{"formula": "Pt3InAs", "sg": "P-6m2", "xc": "r2SCAN with spin-orbit coupling", "r2SCAN mean spin splitting at EF [meV]": 116}
{"formula": "KPtSi2P", "sg": "I4mm", "xc": "r2SCAN with spin-orbit coupling", "r2SCAN mean spin splitting at EF [meV]": 138}
{"formula": "InTa2AsSe2", "sg": "P-6m2", "xc": "r2SCAN with spin-orbit coupling", "r2SCAN mean spin splitting at EF [meV]": 108}
{"formula": "Sr2PtIn2As3", "sg": "P-6m2", "xc": "r2SCAN with spin-orbit coupling", "r2SCAN mean spin splitting at EF [meV]": 141}
{"formula": "Ca2PtInGaAs3", "sg": "P-3m1", "xc": "symmetry alone (an inversion centre)", "r2SCAN mean spin splitting at EF [meV]": 0.000}